Calculated properties

At the HSE06 hybrid DFT level, the (0001) facet of MnFe2Ni2 (space group R-3m) (film thickness 4.0 Å) shows a calculated band gap Eg of 0.00 eV.